DFT results

crystal & symmetry & case & theory & result \\
\hline
InGa2As2Sb & P3m1, #156 & +2.4% axial strain along [1-100] at fixed cross-section & PBE+D3(BJ) & E_strained − E_unstrained 4.435 meV atom⁻¹; axial stress under uniaxial loading (tensile positive) 2.075 GPa \\
TiTaSi2 & P-6m2 & -1.2% uniaxial strain along [001] & DFT (PBE) & volume 15.5 A^3/atom \\